Simulation summary

* bare (100)-oriented copper surface, ordered monolayer of the alkyne C6H10 (R-C≡CH → RCC* + ½ H2, R = butyl), 4.51 × 10¹⁴ molecules/cm², 2 per cell: BEEF-vdW on rev-vdW-DF2 geometries (remark: this kind of calculation missed its lab check; such changes were mostly too negative) change in work function on coating -1.60 eV